First-principles data

Formula & Symmetry & System & Theory & Remark & Result \\
\hline
β-Si3N4 (10-10) surface without adsorbates & - & surface N atom (bonded to 3 Si; 2.0 Å below the adsorbate-free surface's top heavy atom) beside reacted GaMe3 (split into CH3Ga (on N) and 2 × CH3 (on Si)), at a coverage of 0.76/nm² & r2SCAN+rVV10 & other products may be lower & shortest N–Si bond 1.73 angstrom; longest N–Si bond length 1.74 angstrom \\
Ru(CO)4* dissociation to Ru(CO)3* + CO* on CO-precovered Ru(0001) (7.9 CO nm⁻²) & - & surface cell area 1.02 nm² & RPBE//rev-vdW-DF2 & only an estimate, as no saddle converged; the clean surface's value is doubtful & ΔΔE_TS (covered − clean, each vs. gas phase) 2.21 eV \\
amorphous In-Zn oxide (In:Zn = 1:2) & - & O atom (bonded to 2 In and 2 Zn; 2.97 Å from the defect) at an O vacancy holding one H (charge +1; as H on metal; the missing O was bonded to 2 In and 2 Zn; nearest metals Zn at 2.0 Å, In at 2.1 Å, Zn at 2.1 Å, In at 2.5 Å and Zn at 2.9 Å) & HSE06 on r2SCAN geometries & such values missed their lab check; a learned potential made the glass & ¹⁷O NMR quadrupolar coupling parameter C_Q -2.43 MHz \\
polar orthorhombic (Pca21) HfO2 with Se on 1.56% of the anion sites & - & stress-free, Hf32O63Se cell, lowest unconstrained path found for polarization reversal in 32 formula units & r²SCAN & not checked against measurements & barrier height for polarization switching 45.1 meV per formula unit \\
wurtzite AlN & P63mc & Li on Al's site next to a vacancy of N, charge 0, spin 1/2, about Cs symmetry, nucleus: Al with 4 N at 1.88 to 1.91 Å, 3.0 Å from the atom with the most spin, mean of 2 alike & PBEsol on HSE06 geometries & - & quadrupole coupling constant C_Q(²⁷Al) -2.44 MHz; Voronoi atomic spin population ρ 0.003 electrons \\
O vacancy in the interfacial region between an amorphous Al2O3 film and the ZnO(11-20) substrate & - & site in the amorphous Al2O3 film, 4.2 Å off interface 1, CN = 3 (Al) & HISS & one site in one model; one charge is only metastable; a lower structure may be missing; the same calculation in HSE06 missed its lab check & (+2/+1) charge transition level above the VBM of ZnO 5.86 eV; (+2/0) charge transition level above the VBM of ZnO 5.04 eV \\
bulk ZnO (P63mc) in which molybdenum occupies 6.25% of the zinc positions (impurity density 2.6×10²¹ cm⁻³) & - & neutral dopants in periodic images, cell of undoped host at r2SCAN, C_s, no SOC & TASK on r2SCAN geometries & not checked against measurements; another form is close in energy, and other methods may prefer it; dopant states pin the Fermi level, so the carrier count is an estimate & fraction of the conduction band edge state on molybdenum 20 %; CBM spin splitting (minority − majority) 0.240 eV \\
ordered Sc0.125Al0.875N & Cm, monoclinic & substitutional niobium impurity at the scandium site (Nb_Sc), alloy with an ordered atomic arrangement & r2SCAN with HSE06 band edges & such peaks were too low in GaN & luminescence peak if a centre of charge +1 captures a hole radiatively 2.43 eV \\
CHf & Fm-3m, cubic & silicon diffusing by the vacancy mechanism, replacing carbon, with a carbon-site vacancy as its partner & PBEsol on r2SCAN geometries & the same calculation in r2SCAN missed its lab check & activation energy of diffusion at a fixed vacancy concentration 2.88 eV \\
bixbyite In2O3 & - & substitutional technetium impurity at the indium site (Tc_In), charge +2, spin 1, on the In site with 6 O at a mean 2.19 Å, about C2 symmetry, nucleus: O with 1 Tc at 1.92 Å and 3 In at 2.31 to 2.36 Å, 1.92 Å from the atom with the most spin, mean of 2 alike & HSE06 & - & isotropic ¹⁷O hyperfine constant A_iso -4.06 MHz; anisotropic part b of the ¹⁷O hyperfine interaction (A∥ = a_iso + 2b) 4.08 MHz; quadrupolar coupling constant χ of oxygen-17 3.22 MHz; EFG asymmetry (V_xx − V_yy)/V_zz 0.68; Voronoi atomic spin population ρ 0.089 electrons; l = 0 projected spin population in the atom's PAW sphere 0.001 electrons \\
Ar migration along the fcc Rh Σ11 (113)[1-10] symmetric tilt GB & - & - & r²SCAN & this method missed its lab check & diffusion barrier of the Ar_RhV_Rh pair along [1-10] 2.48 eV; diffusion barrier of the Ar_RhV_Rh pair along [33-2] 2.97 eV \\
CaCd2Cu9 & P4/mbm, tetragonal & r2SCAN lattice parameters and atomic positions & r2SCAN with spin–orbit coupling & - & (ρ₀λ)_a, constant mean free path 10.5 ×10⁻¹⁶ Ω m²; (ρ₀λ)_c, constant mean free path 13.4 ×10⁻¹⁶ Ω m²; product of bulk resistivity and electron mean free path ρ_0λ (constant λ, conductivity averaged over directions) 11.3 ×10⁻¹⁶ Ω m² \\
antipolar orthorhombic (Pbca) Hf0.75Zr0.25O2 with Ga on 12.5% of the cation sites and compensating vacancies on 3.12% of the O sites & - & stress-free, one quasi-random Hf21Zr7Ga4O62 cell & HSE06 on r2SCAN+rVV10 geometries & not checked against measurements & calculated band-gap energy (counting any defect levels) 5.47 eV \\
Si(110) with one Si-H bond per outermost atom, of which 7.2 per nm² are converted to Si-F & - & recoil ejection of SiF from the surface, 8.874 eV of recoil energy imparted along the outward normal to the entire SiF moiety, attached via 3 Si–Si bonds with its Si lying 1.33 Å beneath the topmost atom, 1.25 nm² simulation cell, 0 K, single run & r2SCAN molecular dynamics & - & magnetic moment summed over the atomic spheres of the SiF at 115.29 fs 0.17 μ_B; magnetic moment summed over the atomic spheres of the SiF at 155.79 fs 0.29 μ_B \\
CTi & Fm-3m, cubic & interstitial helium diffusion, in its equilibrium configuration He kicks out a host C atom and occupies its site & r2SCAN+rVV10 + harmonic transition-state theory on rescaled r2SCAN geometries and vibrations & not checked against measurements; most of the impurity would be trapped at vacancies, so a measured diffusivity would be lower; reaching this path from the most stable site may cost more & log10 of the diffusion coefficient in m²/s at 100 °C -21.9; log10 of the diffusion coefficient in m²/s at 400 °C -15.7; log10 of the diffusion coefficient in m²/s at 800 °C -12.9; activation energy for diffusion from the Arrhenius slope at 400 °C 1.02 eV; log10 of the diffusion pre-exponential factor D_0 (m²/s) at 400 °C -8.1 \\
aqueous cleavage of the Si-O bond of Si(OH)3-OAl(OH)3⁻ (a cluster model of a silicate of Al) by acid hydrolysis with H3O⁺ & - & explicit solvation by 3 further H2O, 1 mol dm⁻³ etchant, associative mechanism as an alternative to the lowest route found & ωB97M-V/C-PCM//B3LYP-D4 & this method missed its lab check; the metal has fewer neighbors than in many solids, so may react far more easily than its film; the metal may hold too few waters; forms with a further bridge, which can be much lower, were left out & Gibbs free energy barrier at 25 °C (largest rise from the reactants or any preceding minimum) 88.5 kJ/mol \\
amorphous multicomponent oxide with In, Ga and Zn cations in a mole ratio of 2:1:3 & - & O atom (bonded to 2 In and 1 Zn; 2.39 Å from the defect) at interstitial H (charge -1; as H on metal; nearest metals Zn at 1.6 Å, In at 1.9 Å, In at 3.1 Å, In at 3.3 Å and Zn at 3.5 Å) & r²SCAN & such values missed their lab check; a learned potential made the glass; usually not the lowest form at this charge & ¹⁷O NMR quadrupolar coupling parameter C_Q 4.79 MHz; electric-field-gradient (EFG) asymmetry η 0.59 \\
O vacancy near the interface of Hf0.5Zr0.5O2/SiO2 on the (001) surface of Si & - & lower Si(001)/a-SiO2 interface (interface 4), 1.0 Å into the a-SiO2, site bonded to 2 Si & HSE06 & one site in one model; one charge is only metastable; this method missed its lab check; includes rebonding & ΔQ between the relaxed geometries of charge states +1 and 0 11.0 amu^½ Å \\
α-Al2O3 & R-3c & As on Al's site, net spin 1 μB at charge +1 and 0 μB at charge 0 & HISS & one charge is never the lowest (negative U) & mass-weighted atomic displacement between the relaxed +1 and 0 charge states 1.50 amu^½ Å; maximum atomic displacement between charge states +1 and 0 0.15 angstrom \\
MoN & Pnma, orthorhombic & substitutional cadmium impurity at the nitrogen site (Cd_N) & PBEsol on r2SCAN geometries & not checked against measurements; the perfect host can distort, which makes this less sure & heat of solution of cadmium (references: bulk Cd, N2) 8.56 eV \\
gas-phase ion-pair formation e⁻ + PtHMe(cod) → PtHMe⁻ + cod⁺ + e⁻ & - & cod: 1,5-cyclooctadiene & B2GP-PLYP-D3(BJ)//ωB97X-D3(BJ) & not checked against measurements & thermochemical threshold at 0 K 10.49 eV \\
amorphous InGaO_x (In/Ga = 1/1) & - & O atom (bonded to 3 In and 1 Ga; to 2 In and 1 Ga without the defect; 2.85 Å from the defect) at an O vacancy holding two H (charge +2; as one H on metal and a hydroxyl; the missing O was bonded to 3 In and 1 Ga; nearest metals In at 2.0 Å, In at 2.2 Å, Ga at 2.4 Å, In at 2.8 Å and In at 3.8 Å) & HSE06 on r2SCAN geometries & such values missed their lab check; a learned potential made the glass & ¹⁷O NMR quadrupolar coupling parameter C_Q 2.68 MHz \\
CH3 adsorbed on Al-terminated θ-CuAl2(001) precovered with 3.8 (Cp) per nm² & - & surface cell area 1.83 nm² & optB88-vdW//rev-vdW-DF2 & the same calculation in rev-vdW-DF2 missed its lab check on clean surfaces; the surface itself rearranges; the search may have missed a lower arrangement of the layer; the clean surface's cell may differ in width & ΔE_ads relative to the clean surface (positive = weaker adsorption) 0.58 eV \\
a-InGaZnO4 at a low density of 5.53 g/cm³ & - & O atom (bonded to 1 In, 1 Ga and 1 Zn; 3.03 Å from the defect) at two interstitial H from a split H2 (charge 0; as one H on metal and a hydroxyl; the metals nearest to either H are Zn at 1.7 Å, Zn at 1.7 Å, Zn at 2.3 Å, Ga at 2.4 Å and Ga at 2.6 Å) & r²SCAN & such values missed their lab check; a learned potential made the glass & ¹⁷O NMR quadrupolar coupling parameter C_Q 3.72 MHz; electric-field-gradient (EFG) asymmetry η 0.52 \\